FeNbO4 [C2/m] by r2SCAN+U => min(donor d weight at VB edge, acceptor d weight at CB edge) 10 %
Y2ScC4S [Imm2] by DFT (r2SCAN) => average volume per atom 15 Å3/atom
LaCeTeF4 [R3m] by hybrid DFT (HSE06) => E_f -3.8 eV atom⁻¹
Bi2Br13Mn2Tl3 [P1] by DFT (r2SCAN) => average volume per atom 35 Å3/atom